First-principles data

| crystal | space group | case | theory | remark | result | measured |
|---|---|---|---|---|---|---|
| FePTe₃ | - | freestanding sheet, +1% uniaxial strain in its plane, at right angles to a shortest lattice vector | LDA | - | ⟨d_NN⟩ 2.438 Å; out-of-plane distance between the outermost atoms 2.941 Å; min. P–1NN distance 2.148 Å; longest P bond length in the first coordination shell 2.148 Å; transverse in-plane strain ε_trans -0.342 % | - |
| CuO (copper(II) oxide) | P4/nmm | - | rev-vdW-DF2 | - | average DOS within approximately ±0.4 eV of the Fermi level 0.483 states/eV per atom; highest phonon frequency at q = 0 for the cell used in the calculation 582.3 1/cm | - |
| GaInAsSb | R3m | - | GGA-PBE | - | elastic stiffness constant C44 23.39 GPa | - |
| SiC (carborundum) | P6₃/mmc | - | HSE | - | computed min. direct gap 2.328 eV | SiC (cubic, F-43m): smallest direct gap 6.0 eV (300 K) |
| Mo₂SeTe₃ | P3m1 | - | GW (G0W0 from PBE) | doubtful | computed min. direct gap 1.153 eV | - |
| CrFeNi₂ | Pmmm | +1.6% biaxial strain in the (001) plane, other dimensions held | GGA-PBE | - | ⟨d_NN⟩ 2.479 Å; min. Ni–1NN distance 2.475 Å; longest Ni bond length in the first coordination shell 2.568 Å | - |
| Mg₄SSe₂Te | P3m1 | - | GGA-PBEsol | - | mass density 3.210 g/cm3; ⟨d_NN⟩ 2.553 Å; a-axis length 4.252 Å; cell parameter along the c axis 13.70 Å; mean bond length between the Mg site and its 4 nearest neighbours 2.598 Å | - |
| In₂SeS | - | freestanding sheet | LDA | - | ionization potential (IP) 6.36 eV | - |
| SnGeBi₂Te₅ | R3m | - | LDA | - | atomic volume 31.4 Å³ per atom | - |
| LuTaO4 | I41/amd | - | GGA-PBE | - | computed band gap 4.26 eV | - |
| Ag₂In | Pmm2 | +2.4% biaxial strain in the (100) plane | GGA-PBE | - | a-axis length 3.053 Å; b-axis lattice constant 4.925 Å; cell parameter along the c axis 16.50 Å; mass density 8.850 g/cm3; ⟨d_NN⟩ 2.979 Å; min. In–1NN distance 2.991 Å | - |
| TiMoCN | P3m1 | -1% uniaxial strain along [1-100] | GGA-PBE | - | atomic volume 10.2 Å³ per atom | - |
| Ta₂SiN | P4/mmm | - | PET-OMat-S (machine-learned potential) | - | elastic stiffness constant C44 41.60 GPa; Voigt-Reuss-Hill Poisson ratio ν_VRH 0.354; polycrystalline longitudinal sound velocity 5.316 km s⁻¹; isotropic aggregate V_S 2.527 km s⁻¹; elastic-constant Debye temperature T_D 350.8 K | - |
| ZnTe | F-43m | - | r²SCAN | - | G_H 25.91 GPa; VRH-averaged elastic modulus E 66.24 GPa; elastic stiffness constant C11 72.26 GPa; elastic stiffness constant C12 38.51 GPa; elastic stiffness constant C44 34.54 GPa | shear modulus 23.5 GPa, Young's modulus 61.3 GPa (bulk sample, nanoindentation), C11 71.3 GPa (300 K), C12 40.9 GPa (cubic), C44 31.15 GPa (cubic, single crystal, 298 K, constant E) |
| Zr₂NbN₃ | I4/mmm | +1.5% uniaxial strain along [001], other dimensions held | SevenNet-0 (machine-learned potential) | - | elastic strain energy 4.073 meV per atom; applied uniaxial stress (σ > 0 for tension) 7.059 GPa | - |
| ScHf3 | P63/mmc | - | WC | - | average DOS within approximately ±0.2 eV of the Fermi level 0.740 states/eV per atom | - |
| hexagonal germanium oxide | - | - | GGA-PBEsol | - | effective mass of electrons 0.40 m0 | - |
| Sb2O5 | P21/c | -0.8% biaxial strain in the (100) plane | PET-MAD-S 1.6 (machine-learned potential) | - | elastic strain energy 1.596 meV per atom; mean in-plane stress σ_∥ (positive = tensile) -2.776 GPa | - |
| Cs₄SbFeO₅ | Cm | - | PBE+U | - | atomic volume 29.4 Å³ per atom | - |
| Al2PAs | Pmn21 | - | GGA-PBEsol | - | static dielectric constant κ 11.1 | - |
| FeCo₂Pd | P6̄m2 | - | LDA | - | total magnetic moment per atom 1.53 μ_B/atom | - |
| In₂NP | P3m1 | - | GGA-PBEsol | without LO-TO splitting | highest phonon wavenumber at q = 0 (without LO–TO splitting) 487 1/cm | - |
| GaAlP₂ | P3m1 | - | GGA-PBEsol | - | G_H 47.87 GPa; VRH-averaged elastic modulus E 121.1 GPa; elastic stiffness constant C11 155.8 GPa; elastic stiffness constant C12 57.02 GPa; elastic stiffness constant C13 41.03 GPa | - |
| K₄CdP₂ | R3̄m | +1% uniaxial strain along [0001] | LDA | doubtful | static dielectric constant κ 8.2 | - |